Simulation summary

With r2SCAN, we obtain for Ni8Zn3Si13 in F-43m a heat of formation of -0.35 eV per atom. Calculations on CsRh4Pd6Zn4As4 in Cmmm with r2SCAN+rVV10 yield a heat of formation of -0.52 eV per atom. Calculations on Ba2Pt3Ag6Cd8 in R-3m with r2SCAN-L yield a heat of formation of -0.30 eV per atom. With r2SCAN+rVV10, we obtain for Ni12GaTe20Cl3 in C2/m a heat of formation of -0.34 eV per atom. Calculations on Li4IrPtGa2 in R3m with r2SCAN yield a heat of formation of -0.57 eV per atom. Calculations on Ba2La2FeCrTi2O12 in Pm with r2SCAN yield a heat of formation of -3.16 eV per atom. Calculations on pyrite-type CdSe2 with r2SCANh yield a heat of formation of -0.49 eV per atom. Calculations on sodium tellurate (Na2TeO4) in Pbam with HSE06 yield a heat of formation of -1.40 eV per atom. In the lab, Na2TeO4 (phase not stated) shows a formation enthalpy of -1.94 eV/atom (298 K). With r2SCAN+rVV10, we obtain for Rb2Bi2Hf3S10 in P42/m a heat of formation of -1.28 eV per atom. Calculations on CsNaLiSb in Pmn2_1 with r2SCAN+rVV10 yield a heat of formation of -0.60 eV per atom. Calculations on RbSrRu3RhAs4 in Pmm2 with r2SCAN yield a heat of formation of -0.69 eV per atom. Calculations on pyrochlore mercury pyroantimonate with SCAN yield a heat of formation of -1.09 eV per atom.